Within r2SCAN with HSE06's shift, amorphous S-Ge-Te-Se (30 at.% Ge, 20 at.% Te and 18 at.% Se, balance S) (remark: a learned potential made the glass) is found to have an optical constant n at 1550 nm of 2.661. Within r2SCAN with HSE06's shift, amorphous Te-S-P-Si (20 at.% S, 15 at.% P and 15 at.% Si, balance Te) (remark: a learned potential made the glass) is found to have an optical constant n at 1550 nm of 3.552. amorphous Te-S-Sb (38 at.% S and 9 at.% Sb, balance Te) was studied in r2SCAN with HSE06's shift (remark: a learned potential made the glass), where its optical constant n at 1550 nm equals 4.150. amorphous S-Te-Ge (33 at.% Te and 17 at.% Ge, balance S) was studied in r2SCAN with HSE06's shift (remark: a learned potential made the glass), where its optical constant n at 1550 nm equals 2.854. Within r2SCAN with HSE06's shift, amorphous Sb40S32Te28 (remark: a learned potential made the glass) is found to have an optical constant n at 1550 nm of 3.785. amorphous Se-S-Ge-Ag (28 at.% S, 17 at.% Ge and 5 at.% Ag, balance Se) was studied in r2SCAN with HSE06's shift (remark: a learned potential made the glass), where its optical constant n at 1550 nm equals 2.532. Within r2SCAN with HSE06's shift, amorphous Ge-Te-Sb-Se (30 at.% Te, 20 at.% Sb and 6 at.% Se, balance Ge) (remark: a learned potential made the glass) is found to have an optical constant n at 1550 nm of 4.924. Within r2SCAN with HSE06's shift, amorphous Sb-Te-Si (32 at.% Te and 18 at.% Si, balance Sb) (remark: a learned potential made the glass) is found to have an optical constant n at 1550 nm of 5.098. amorphous Te-Ge-As-Sb (29 at.% Ge, 22 at.% As and 19 at.% Sb, balance Te) was studied in r2SCAN with HSE06's shift (remark: a learned potential made the glass), where its optical constant n at 1550 nm equals 4.976.